At the PBE level, SnPb3 in P-4m2, No. 115 shows an electronic density of states near the Fermi level (within about 0.2 eV) of 0.260 states/eV per atom.